Crystal, Space group, Functional, Result
Y₂SbTe, "R3m, no. 160", r2SCAN+rVV10, principal EFG component Vzz at the Sb site 2.57 ×10²¹ V/m²; EFG asymmetry parameter η at the Sb site 0.00; Sb quadrupolar coupling constant CQ (absolute value) 33.8 MHz; maximum antimony nuclear quadrupole resonance (NQR) frequency 10.1 MHz; principal EFG component Vzz at the Te site 0.90 ×10²¹ V/m²; EFG asymmetry parameter η at the Te site 0.00
Nb₆PtCu, "Pm3̄, no. 200", DFT (r2SCAN), principal EFG component Vzz at the Nb site 9.16 ×10²¹ V/m²; EFG asymmetry parameter η at the Nb site 0.46; Nb quadrupolar coupling constant CQ (absolute value) 70.8 MHz; maximum niobium nuclear quadrupole resonance (NQR) frequency 11.6 MHz; principal EFG component Vzz at the Pt site 0.00 ×10²¹ V/m²; principal EFG component Vzz at the Cu site 0.00 ×10²¹ V/m²
Sr₃CdPdO₆, "R3̄c, no. 167", DFT (r2SCAN), principal EFG component Vzz at the O site 10.7 ×10²¹ V/m²; EFG asymmetry parameter η at the O site 0.45; O quadrupolar coupling constant CQ (absolute value) 6.62 MHz; maximum oxygen nuclear quadrupole resonance (NQR) frequency 1.91 MHz
LaNpN₃, "Imma, no. 74", DFT (r2SCAN), principal EFG component Vzz at the La site -11.0 ×10²¹ V/m²; EFG asymmetry parameter η at the La site 0.71; La quadrupolar coupling constant CQ (absolute value) 54.7 MHz; maximum lanthanum nuclear quadrupole resonance (NQR) frequency 11.1 MHz